{"formula": "tantalum molybdenum carbide (TaMoC2)", "sg": "P-6m2", "case": "4 + 4 superlattice", "xc": "PBEsol", "volume per atom [A^3/atom]": 11}
{"formula": "calcium cadmium phosphide (CaCdP)", "sg": "C2/m", "xc": "BLYP+D3(BJ)", "E_form [eV/atom]": -0.9}
{"formula": "chromium boride (Cr2B3)", "sg": "Cmcm", "xc": "r2SCAN-L", "remark": "doubtful: it includes the strain energy of another functional's geometry", "E_form [eV/atom]": -0.3}
{"formula": "hexagonal yttrium disilicide", "xc": "r2SCAN+D3(BJ)+SOC", "density of states N(E) averaged over approximately E_F ± 0.4 eV [states/eV per atom]": 0.497}
{"formula": "Sc3TiNiPt", "sg": "Pmma", "case": "2 + 2 superlattice", "xc": "HSE06", "theoretical energy band gap [eV]": 0.0}
{"formula": "Fe2Co4ZnSi", "sg": "P4/mmm", "case": "1 + 1 superlattice", "xc": "WC", "magnetic moment [μB per atom]": 1.2}
{"formula": "BaSrLa2N2O2", "sg": "R3m", "case": "1 + 1 superlattice", "xc": "MACE-MPA-0+D3(BJ) (machine-learned potential)", "VRH shear modulus G [GPa]": 53.56, "polycrystalline Young's modulus (Hill) [GPa]": 135.6, "elastic stiffness coefficient c11 [GPa]": 172.9, "elastic stiffness coefficient c12 [GPa]": 60.19, "elastic stiffness coefficient c13 [GPa]": 57.03, "elastic stiffness coefficient c33 [GPa]": 173.2}
{"formula": "strontium yttrium lutetium hydride (SrYLuH8)", "sg": "Pmmm", "case": "1 + 1 superlattice", "xc": "PET-OMAD-S (machine-learned potential)", "volume per atom [A^3/atom]": 14}